formula & case & method & remark & result \\
\hline
model SiOCH: methylated a-SiO₂, 2.8 Si-CH₃ nm⁻², 1.4 OH nm⁻² & (2,4-dimethylpentadienyl)(ethylcyclopentadienyl)ruthenium adsorbed, 1.45 nm² supercell & transition-state theory on optB88-vdW//r2SCAN+rVV10 & not checked against measurements; one patch of a glass that a learned potential made; the slab may have a lower form & Arrhenius activation energy of molecular desorption (250 °C) 1.06 eV; log10 of the rate constant of molecular desorption in s⁻¹ (150 °C) 5.5; log10 of the rate constant of molecular desorption in s⁻¹ (250 °C) 8.0; log10 of the rate constant of molecular desorption in s⁻¹ (350 °C) 9.6; log10 of the rate constant of molecular desorption in s⁻¹ (450 °C) 10.7 \\
bare Ru(0001) surface & tricarbonyl(trimethylenemethane)ruthenium adsorbed on a full inhibitor layer of 1,2,4-triazole (bound by triazole → C2H3N3*; 3.8 per nm²), 1.57 nm² supercell & transition-state theory on r2SCAN+rVV10 & not checked against measurements; the adsorbed precursor has a lower state, perhaps behind a barrier; with estimated vibrations & Arrhenius activation energy of molecular desorption (250 °C) 0.62 eV; log10 of the prefactor of molecular desorption in s⁻¹ (250 °C) 17.6; log10 of the rate constant of molecular desorption in s⁻¹ (150 °C) 10.1; log10 of the rate constant of molecular desorption in s⁻¹ (250 °C) 11.6; log10 of the rate constant of molecular desorption in s⁻¹ (350 °C) 12.5 \\
a-Al₂O₃ with a surface OH coverage of 7.2 per nm² & tricarbonyl(2,3-dimethylbutadiene)ruthenium adsorbed, 1.11 nm² supercell & transition-state theory on r2SCAN+rVV10 & not checked against measurements; one patch of a glass that a learned potential made; the slab has a lower form & Arrhenius activation energy of molecular desorption (250 °C) 0.86 eV; log10 of the prefactor of molecular desorption in s⁻¹ (250 °C) 18.2; log10 of the rate constant of molecular desorption in s⁻¹ (150 °C) 7.9; log10 of the rate constant of molecular desorption in s⁻¹ (250 °C) 9.9; log10 of the rate constant of molecular desorption in s⁻¹ (350 °C) 11.2; log10 of the rate constant of molecular desorption in s⁻¹ (450 °C) 12.1 \\
amorphous Si₃N₄ surface with 4.3 NH₂ nm⁻² and 4.3 NH nm⁻² & bis(cyclopentadienyl)cobalt adsorbed, 1.16 nm² supercell & transition-state theory on HSE06-D3(BJ)//r2SCAN+rVV10 & not checked against measurements; one patch of a glass that a learned potential made; the slab has a lower form & Arrhenius activation energy of molecular desorption (250 °C) 0.67 eV; log10 of the rate constant of molecular desorption in s⁻¹ (150 °C) 8.8; log10 of the rate constant of molecular desorption in s⁻¹ (250 °C) 10.4; log10 of the rate constant of molecular desorption in s⁻¹ (350 °C) 11.4; log10 of the rate constant of molecular desorption in s⁻¹ (450 °C) 12.1 \\
bare W(110) surface & MoOCl4 adsorbed on a full inhibitor layer of pyridine (bound by pyridine → C5H4N* + ½ H2; 4.7 per nm²), less one molecule per cell,, 1.48 nm² supercell & transition-state theory on rev-vdW-DF2//r2SCAN+rVV10 & not checked against measurements; the inhibitors move aside, over an unknown barrier; with estimated vibrations & Arrhenius activation energy of molecular desorption (400 °C) 2.19 eV; log10 of the rate constant of molecular desorption in s⁻¹ (250 °C) -3.1; log10 of the rate constant of molecular desorption in s⁻¹ (400 °C) 1.6; log10 of the rate constant of molecular desorption in s⁻¹ (550 °C) 4.5 \\